PET-OMat-S (machine-learned potential) run on Fe2 Ir1 in C2/m finished: lowest ω_opt(Γ) (< 0 if imaginary) = 76.04 cm^-1
MACE-MPA-0 (machine-learned potential) run on Ga6N2P3Sb in Pm finished: lowest ω_opt(Γ) (< 0 if imaginary) = 47.44 cm^-1
DFT-r2SCAN run on Al1 Ni2 V1 in P4/mmm, -2% biaxial strain in the (001) plane finished: lowest ω_opt(Γ) (< 0 if imaginary) = 165.4 cm^-1
SevenNet-0 (machine-learned potential) run on Nb2Pd3Ag in P4mm finished: lowest ω_opt(Γ) (< 0 if imaginary) = 72.69 cm^-1
MACE-MPA-0 (machine-learned potential) run on Gd1 O3 Sc1 in P6_3/mmc finished: lowest ω_opt(Γ) (< 0 if imaginary) = 68.21 cm^-1
optB88-vdW run on Cu2TeI6 in R-3 finished: lowest ω_opt(Γ) (< 0 if imaginary) = 31.32 cm^-1
PET-OMAD-S+D3(BJ) (machine-learned potential) run on C29H23OP in Cc, at 0.5 GPa finished: lowest ω_opt(Γ) (< 0 if imaginary) = 28.61 cm^-1
PET-OMat-S (machine-learned potential) run on W2Mn4GeSi in P4/mmm finished: lowest ω_opt(Γ) (< 0 if imaginary) = 110.6 cm^-1